Simulation summary

Compound  Space group  System  Functional  Remark  Result
V<sub>5</sub>MgO<sub>12</sub>  C2  -2% [100] uniaxial strain  hybrid DFT (HSE06)  -  largest spin moment on one atom 2.149 μB; energy relative to the unstrained cell 1.560 meV/atom; uniaxial stress, positive in tension -1.867 GPa
NpNi2Si2  I4/mmm  -  HSE12  not the ground state  magnetic moment 0.72 μB/atom